Computed values

* Zr2PtPdGa2 in P-6m2: HSE06 theoretical band gap 0.00 eV
* barium cobalt germanide BaCo2Ge2 in I4/mmm, No. 139: HSEsol (remark: without LO-TO splitting) top zone-centre optical mode 325 cm⁻¹
* Ca2ZnCdSi2 in C2/m: PBEsol density of states within about 0.4 eV of the Fermi energy 0.238 states/eV per atom, G_VRH 39.54 GPa, aggregate Young's modulus Y (VRH) 95.43 GPa, highest phonon frequency at q = 0 for the cell used in the calculation 319.5 cm⁻¹, Hill-averaged Poisson ratio 0.207, aggregate compressional wave velocity VP 5.140 km s⁻¹
* ScZrRuFe intermetallic in F-43m, No. 216, -0.75% biaxial strain in the (001) plane: LAK density of states within about 0.2 eV of the Fermi energy 0.454 states/eV per atom, average Fermi velocity 6.011 10⁵ m/s